{"compound": "tetragonal Hf3Tl (1 0 0)", "space_group": "I4/mmm", "method": "DFT (r2SCAN)", "work function [eV]": 3.96}
{"compound": "triclinic V2Si4O11", "space_group": "P-1", "method": "r²SCAN+U", "remark": "the crystal is unstable", "energy to give off O2 [eV per molecule]": 4.51}
{"compound": "L12 Pd3Sn", "space_group": "Pm-3m", "method": "DFT (LDA)", "formation energy [eV per atom]": -0.54}
{"compound": "LiZn2GaS4", "space_group": "I-42m", "system": "(110) surface", "method": "r²SCAN+rVV10", "surface energy [J/m²]": 0.70}
{"compound": "tetragonal ZrTiAs (1 1 4)", "space_group": "I4/mmm", "method": "DFT (r2SCAN)", "surface energy [J/m²]": 1.90}
{"compound": "orthorhombic Ag2CdGeS4", "space_group": "Pna21", "method": "hybrid DFT (HSE06)", "computed band gap [eV]": 2.02, "experiment": "band gap = 2.32 eV (orthorhombic, Pna2_1)"}
{"compound": "monoclinic Mg3ZnO4", "space_group": "Cm", "method": "DFT (r2SCAN)", "volume [Å³ per atom]": 11.8}
{"compound": "hexagonal HoCuIn", "space_group": "P-62m", "method": "DFT (r2SCAN)", "density [g/cm³]": 9.28, "energy above competing phases [meV/atom]": -38, "states at Fermi level [per eV per atom]": 0.35}
{"compound": "tetragonal TaPt12In3 (1 1 4)", "space_group": "P4/mmm", "method": "RPBE", "adsorption energy of O by RPBE [eV]": -0.43, "adsorption energy of C by RPBE [eV]": 1.89, "adsorption energy of C less that of O by RPBE [eV]": 2.322}
{"compound": "monoclinic HfZr4O (1 0 -1)", "space_group": "C2/c", "method": "DFT (r2SCAN)", "work function [eV]": 3.37}
{"compound": "orthorhombic PrNiGe", "space_group": "Pnma", "method": "DFT (r2SCAN)", "formation energy [eV per atom]": -0.69}
{"compound": "tetragonal PrEu2", "space_group": "I4/mmm", "method": "DFT (r2SCAN)", "volume [Å³ per atom]": 40.1}
{"compound": "monoclinic Mg16Sn16As15P16N", "space_group": "C2", "method": "HSEsol", "net magnetic moment [μB per atom]": 0.00}
{"compound": "monoclinic AgTa2Te4 (1 0 1)", "space_group": "C2/m", "system": "slab: large", "method": "the study of adsorption in HSE06+D4 (starting from r²SCAN+rVV10's structures)", "adsorption energy of CO by HSE06+D4 [eV]": -1.33}
{"compound": "hexagonal Nb5Ga4 (11-22)", "space_group": "P63/mcm", "system": "slab: large", "method": "the study of adsorption in BEEF-vdW (on RPBE's structures)", "spread of the adsorption energy of OH over BEEF-vdW's ensemble [eV]": 0.22}
{"compound": "orthorhombic HfMnAs (0 1 3)", "space_group": "Pnma", "method": "r²SCAN+rVV10", "work function [eV]": 3.92}